Within DD-PBE0 on HSE06 geometries, the Si-Ga pair (Si_Zr–Ga_Zr) in monoclinic ZrO₂ (P2₁/c) (charge 0, spin 1/2, about C1 symmetry, nucleus: Zr with 7 O at 2.06 to 2.22 Å, 2.22 Å from the atom with the most spin) (remark: a lower, rearranged state exists) is found to have a ⁹¹Zr nuclear quadrupole coupling constant (NQCC) of -46.8 MHz and a Voronoi atomic spin population ρ of -0.012 electrons.
The vacancy-Sr pair (V_O–Sr_Hf) in HfZrO₄ (Pc) (polar orthorhombic phase, Hf and Zr in alternate (001) planes, charge +1, spin 1/2, on the O site with 2 Hf and 1 Zr at a mean 2.11 Å, about C1 symmetry, nucleus: Zr with 7 O at 2.07 to 2.26 Å, 2.07 Å from the atom with the most spin) was studied in PBEsol on HSE06 geometries (remark: this charge is never the stable one), where its ⁹¹Zr nuclear quadrupole coupling constant (NQCC) equals -26.5 MHz and its Voronoi atomic spin population ρ equals -0.004 electrons.